Computed values

r2SCAN gives Sm3(BO3)S3 (P-1) a ΔEf of -2.9 eV/atom.
crystal optics for second-harmonic generation (r2SCAN+rVV10's bands, shifted to HSE06's gap) gives phospham (R3, No. 146) (wavelength: 532) an optical birefringence at 532 nm of 0.052 and a min. phase-matched λ2ω of 362 nm.
When InS (Pnnm) is measured, the density is 5.18 g/cm³. r2SCAN+rVV10 gives indium monosulfide (I4/mmm, No. 139) a crystal density of 5.55 g/cm³, a formation energy ΔEcp relative to the most competing phases of 23 meV atom⁻¹ and an E_coh per atom of 3.55 eV/atom.
isotropic Eliashberg theory in PBEsol gives TiCu₄Ag (F4̄3m, No. 216) an isotropic Eliashberg Tc of 3.9 K.
In experiments on In2Se3 (phase not stated), the band gap is 1.25 eV (298 K). HSE06 gives indium(III) selenide (C2/m, No. 12) a calculated E_gap of 1.3 eV.
r2SCAN, of the electrons alone, at long wavelengths predicts that cubic K₂Sn₂O₃ has a refractive index of 2.143 and a linear birefringence of 0.000.
r2SCAN gives DyAu₂Al₂ (P4/nmm, No. 129) a ΔEf of -0.8 eV/atom.
HSE06 gives Al₂CTe (I4̄2d, No. 122) a V/N of 19 Å³ per atom.
r2SCAN+rVV10 gives RbBiS₂ (C2/c, No. 15) a V/N of 32 Å³ per atom.
HSE06 gives KMgP (P6₃/mmc, No. 194) a calculated E_gap of 1.8 eV.
Experimentally, LiF (Fm-3m) has a formation enthalpy of -147.45 kcal/mol (single crystal, 298.15 K). r2SCAN predicts that lithium fluoride (P6₃/mmc, No. 194) has a ΔEf of -3.1 eV/atom.
r2SCAN predicts that PbZn(BO₃)I (P3, No. 143) has a ΔEf of -1.8 eV/atom.